Simulation summary

## gallium nitride, F–S defect pair (F_N–S_N), total magnetization (μB): 1 for q = +2, 0 for q = +1
DD-r²SCAN + one-dimensional multiphonon theory with HSE06 coupling results
remark: one charge is never the lowest (negative U); the pair isn't bound at some charges; such values missed their lab check badly, and real capture can be far faster
direct multiphonon hole capture cross-section at room temperature, charge state +1: 2.9e-19 cm²

## cubic yttrium oxide, vanadium incorporated on the Y sublattice, on Y bonded to 6 O at 2.28 Å on average, magnetization 2 μB per cell at charge 0 and 3 μB per cell at charge -1
HSE06 + one-dimensional multiphonon theory results
remark: such values missed their lab check badly, and real capture can be far faster
electron capture cross-section σn at room temperature via direct multiphonon emission, defect charge q = 0 before capture: 2.2e-15 cm²
electron capture cross-section σn at 150 K via direct multiphonon emission, defect charge q = 0 before capture: 3e-15 cm²
electron capture cross-section σn at 450 K via direct multiphonon emission, defect charge q = 0 before capture: 1.9e-15 cm²
electron capture coefficient Cn at room temperature by direct multiphonon capture, initial charge state 0: 3.6e-08 cm³/s
thermal activation energy of σn near 300 K, electron capture at q = 0: -0.01 eV

## rutile germanium dioxide, Tc incorporated on the Ge sublattice (Tc_Ge), total magnetization (μB): 2 for q = +1, 3 for q = 0
HISS + one-dimensional multiphonon theory with HSE06 coupling results
remark: from an extrapolated curve; depends on where the coupling is taken; such values missed their lab check badly, and real capture can be far faster
direct multiphonon hole capture cross-section at room temperature, charge state 0: 2.3e-19 cm²

## zinc oxide, Ru incorporated on the Zn sublattice (Ru_Zn), total magnetic moment 4 μB for q = +2 and 5 μB for q = +1, metastable configuration at q = +2
HISS + one-dimensional multiphonon theory with HSE06 coupling results
remark: a lower electronic state was found; one vibration describes it poorly; other routes probably dominate; such values missed their lab check badly, and real capture can be far faster
direct multiphonon hole capture cross-section at room temperature, charge state +1: 4.5e-23 cm²